Simulation summary

Calculations on the (100) facet of TiO$_{2}$(B) (C2/m) (5.8 Å film) with PBEsol yield an average distance from each atom to its closest neighbor of 1.843 angstrom, a film thickness measured between the outermost atomic centers of 5.759 angstrom and a shortest interatomic distance of 1.734 angstrom.
Calculations on the (010) facet of orthorhombic magnesium zinc oxide MgZn$_{2}$O$_{3}$ (Imm2) (14.7 Å film) with PBE yield an average distance from each atom to its closest neighbor of 1.959 angstrom, a film thickness measured between the outermost atomic centers of 12.96 angstrom and a shortest interatomic distance of 1.869 angstrom.
Calculations on the (11-20) surface of Y2Sc2Si3 (P-6m2) (7.1 Å film) with PBEsol yield an average distance from each atom to its closest neighbor of 2.638 angstrom, a film thickness measured between the outermost atomic centers of 5.305 angstrom and a shortest interatomic distance of 2.482 angstrom.
With PBEsol, we obtain for the (11$\bar{2}$0) facet of WC-type NbN (8.8 Å film) an average distance from each atom to its closest neighbor of 2.142 angstrom, a film thickness measured between the outermost atomic centers of 7.151 angstrom and a shortest interatomic distance of 2.045 angstrom.
With PBEsol, we obtain for a (0001) film of VSi2 (about 8 Å thick, with Cr for the outermost V) an average distance from each atom to its closest neighbor of 2.418 angstrom, a separation of the outermost nuclei along the surface normal of 6.434 angstrom and a nearest-neighbor distance between a substituted site and the rest of the film of 2.326 angstrom.
With PBE, we obtain for the (001) facet of θ-Al$_{2}$O$_{3}$ (C2/m) (16.5 Å film) an average distance from each atom to its closest neighbor of 1.792 angstrom, a film thickness measured between the outermost atomic centers of 15.48 angstrom and a shortest interatomic distance of 1.724 angstrom.
With PBEsol, we obtain for the (110) surface of LaSb2 (Cmce) (8.9 Å film) an average distance from each atom to its closest neighbor of 3.005 angstrom, a film thickness measured between the outermost atomic centers of 6.923 angstrom and a shortest interatomic distance of 2.869 angstrom.
Calculations on the (100) surface of TiMo (Cmmm) (11.1 Å film) with PBE yield an average distance from each atom to its closest neighbor of 2.624 angstrom, a film thickness measured between the outermost atomic centers of 9.408 angstrom and a shortest interatomic distance of 2.571 angstrom.
Calculations on the (100) facet of tetragonal gallium aluminum antimonide Ga$_{3}$Al$_{2}$Sb$_{5}$ (I$\bar{4}$m2) (4.4 Å film) with PBE yield an average distance from each atom to its closest neighbor of 2.645 angstrom, a film thickness measured between the outermost atomic centers of 2.853 angstrom and a shortest interatomic distance of 2.641 angstrom.
Calculations on the (10$\bar{1}$0) facet of hexagonal close-packed Re (11.9 Å film) with PBEsol yield an average distance from each atom to its closest neighbor of 2.685 angstrom, a film thickness measured between the outermost atomic centers of 10.06 angstrom and a shortest interatomic distance of 2.642 angstrom.
With PBE, we obtain for the (110) facet of cubic Ta-Nb compound TaNb$_{3}$ (Fm$\bar{3}$m) (11.7 Å film) an average distance from each atom to its closest neighbor of 2.798 angstrom, a film thickness measured between the outermost atomic centers of 9.185 angstrom and a shortest interatomic distance of 2.772 angstrom.
Calculations on the (010) facet of monoclinic Zn$_{6}$SSe$_{5}$ (Cm) (12.1 Å film) with PBE yield an average distance from each atom to its closest neighbor of 2.405 angstrom, a film thickness measured between the outermost atomic centers of 10.42 angstrom and a shortest interatomic distance of 2.321 angstrom.